## ordered Ta0.5Nb0.5N in Imm2, orthorhombic
DFT (LDA) results
remark: doubtful: it includes the strain energy of another functional's geometry
energy difference ΔE with respect to the Pmm2 ordered configuration: 3.726 meV/atom

## BAlP2 in P-4m2, tetragonal
hybrid DFT (HSE06) results
calculated minimum direct energy gap: 1.550 eV

## ZnTe (zinc telluride) in P6_3mc, hexagonal
DFT-PBEsol results
remark: doubtful: it includes the strain energy of another functional's geometry
E_form: -0.4 eV atom⁻¹
expt.: ZnTe (F-43m): formation enthalpy = -117.6 kJ/mol

## ordered Mg0.5Zn0.5O in P3m1, trigonal, P3m1 atomic arrangement with 33% mixed pairs
MACE-MPA-0 (machine-learned potential) results
E_form: -2.2 eV atom⁻¹